Calculated properties

GaTi8N4(130) surface in I4/m, no. 87 by r²SCAN -> electron work function 3.60 eV
Nb8Tc(301) surface in I4/mmm, no. 139 by r²SCAN -> electron work function 4.50 eV
cubic perovskite SrFeO3(210) surface by r²SCAN -> electron work function 4.15 eV
Hf2MoAl3(02-21) surface in R-3m, no. 166 by r²SCAN -> electron work function 3.89 eV